Simulation summary

We ran optB88-vdW//rev-vdW-DF2 on CH2CHCHO adsorbed on Ni(111) (remark: the same calculation in rev-vdW-DF2 missed its lab check on binding energies) and found that its harmonic free energy of adsorption at 10 Pa (200 °C) is -0.39 eV, its harmonic free energy of adsorption at 10 Pa (300 °C) is -0.11 eV and its harmonic free energy of adsorption at 10 Pa (400 °C) is 0.17 eV.
We ran rev-vdW-DF2 on atomic Cl adsorbed on Si/Ti-terminated C54-TiSi2(131) (axes a < b < c) (remark: this method missed its lab check on binding energies) and found that its harmonic free energy of adsorption at 10 Pa (200 °C) is -3.33 eV, its harmonic free energy of adsorption at 10 Pa (300 °C) is -3.13 eV and its harmonic free energy of adsorption at 10 Pa (400 °C) is -2.93 eV.